First-principles data

We ran HSE on CsRbCu4F12 (C2) and found that its average altermagnetic spin splitting (HSE06) is 0.074 eV.

We ran a test of r²SCAN's magnetic order (no splitting calculated) on cubic Ba2O6OsSm (Fm-3m, #225) and found that its average altermagnetic spin splitting (HSE06) is 0.000 eV.

When orthorhombic Cl10Mn3Te (Pnn2, #34) is calculated with a test of r²SCAN+rVV10's magnetic order (no splitting calculated), the average altermagnetic spin splitting (HSE06) is 0.000 eV.

When triclinic Ca2FeNbO6 (P1, #1) is calculated with a test of r²SCAN's magnetic order (no splitting calculated) (remark: not an altermagnet), the average altermagnetic spin splitting (HSE06) is 0.000 eV.

We ran HSE on chalcocyanite (copper sulphate) and found that its average altermagnetic spin splitting (HSE06) is 0.023 eV.

We ran HSE on tetragonal FeVO4 (iron(III) vanadate) (I4_1md, #109) and found that its average altermagnetic spin splitting (HSE06) is 0.118 eV.

We ran a test of r²SCAN's magnetic order (no splitting calculated) on tetragonal FeLiN2Sr2 (P4_2/mmc, #131) (remark: not an altermagnet) and found that its average altermagnetic spin splitting (HSE06) is 0.000 eV.

When orthorhombic AgF8Fe2 (Pmna, #53) is calculated with HSE, the average altermagnetic spin splitting (HSE06) is 0.128 eV.

When Mn3Te2Cl4 (P21/c) is calculated with a study of an altermagnet's splitting in HSE06 (with r²SCAN+rVV10's k-mesh correction) (remark: from a coarse k-mesh), the average altermagnetic spin splitting (HSE06) is 0.041 eV.

When hexagonal BrEuHS (P6_3mc, #186) is calculated with a test of r²SCAN+rVV10's magnetic order (no splitting calculated) (remark: not an altermagnet, but too close in energy to one to be ranked), the average altermagnetic spin splitting (HSE06) is 0.000 eV.

We ran a test of r²SCAN's magnetic order (no splitting calculated) on Fe2SiO4 (R3m) (remark: not an altermagnet) and found that its average altermagnetic spin splitting (HSE06) is 0.000 eV.

When monoclinic CeCl6Mn (P2/c, #13) is calculated with HSE, the average altermagnetic spin splitting (HSE06) is 0.018 eV.

When tetragonal BaMn2PSb (I4mm, #107) is calculated with a study of an altermagnet's splitting in HSE06 (with r²SCAN's k-mesh correction) (remark: from a coarse k-mesh), the average altermagnetic spin splitting (HSE06) is 0.129 eV.

We ran a test of r²SCAN's magnetic order (no splitting calculated) on Gd2Ge2O7 (P1) (remark: not an altermagnet) and found that its average altermagnetic spin splitting (HSE06) is 0.000 eV.

We ran a test of r²SCAN+U+rVV10's magnetic order (no splitting calculated) on tetragonal CuO (copper(II) oxide) (P4_2/mmc, #131) (remark: not an altermagnet) and found that its average altermagnetic spin splitting (HSE06) is 0.000 eV.

We ran a test of r²SCAN+U's magnetic order (no splitting calculated) on tetragonal CuMgNi2O4 (I4/mmm, #139) (remark: not an altermagnet) and found that its average altermagnetic spin splitting (HSE06) is 0.000 eV.

When orthorhombic CoO2Zn (Pna2_1, #33) is calculated with a study of an altermagnet's splitting in HSE06 (with r²SCAN's k-mesh correction) (remark: from a coarse k-mesh), the average altermagnetic spin splitting (HSE06) is 0.007 eV.

We ran a test of r²SCAN+U+rVV10's magnetic order (no splitting calculated) on orthorhombic CuGeO3 (Pmma) (remark: not an altermagnet) and found that its average altermagnetic spin splitting (HSE06) is 0.000 eV.

We ran HSE on monoclinic Co2Fe6O20PV3 (C2, #5) and found that its average altermagnetic spin splitting (HSE06) is 0.264 eV.

We ran HSE on monoclinic Fe4Mn2O15P3 (C2/c, #15) and found that its average altermagnetic spin splitting (HSE06) is 0.189 eV.

When monoclinic BiFeO3 (BFO) (Cc, #9) is calculated with HSE, the average altermagnetic spin splitting (HSE06) is 0.035 eV.

We ran HSE on LiNbO3-type nickel titanium oxide and found that its average altermagnetic spin splitting (HSE06) is 0.034 eV.

When tetragonal F6NiPd2 (P4_2/mnm, #136) is calculated with HSE, the average altermagnetic spin splitting (HSE06) is 0.044 eV.

When orthorhombic CuSiO3 (copper(II) metasilicate) (Pnma, #62) is calculated with a study of an altermagnet's splitting in HSE06 (with r²SCAN's k-mesh correction) (remark: from a coarse k-mesh), the average altermagnetic spin splitting (HSE06) is 0.020 eV.

When monoclinic MnO4Sn (P2_1/c, #14) is calculated with a test of r²SCAN+U's magnetic order (no splitting calculated), the average altermagnetic spin splitting (HSE06) is 0.000 eV.

When orthorhombic Cr2PdRb2Te4 (Fmmm, #69) is calculated with HSE, the average altermagnetic spin splitting (HSE06) is 0.113 eV.

We ran HSE on monoclinic Ba2Mn2O5 (C2, #5) and found that its average altermagnetic spin splitting (HSE06) is 0.042 eV.

We ran a test of r²SCAN+U's magnetic order (no splitting calculated) on rhombohedral La3MoO6 (R-3, #148) (remark: not an altermagnet) and found that its average altermagnetic spin splitting (HSE06) is 0.000 eV.

We ran HSE on tetragonal Ba4FeMnO12Ta2 (P4_2/mmc, #131) and found that its average altermagnetic spin splitting (HSE06) is 0.195 eV.

When monoclinic CrO6SbY (Cc, #9) is calculated with a test of r²SCAN+U's magnetic order (no splitting calculated) (remark: not an altermagnet), the average altermagnetic spin splitting (HSE06) is 0.000 eV.

We ran HSE on tetragonal Br3Cl3Cs2MnTl (I4/mmm, #139) and found that its average altermagnetic spin splitting (HSE06) is 0.173 eV.

We ran a test of r²SCAN+U's magnetic order (no splitting calculated) on monoclinic NiO3V (Cc, #9) and found that its average altermagnetic spin splitting (HSE06) is 0.000 eV.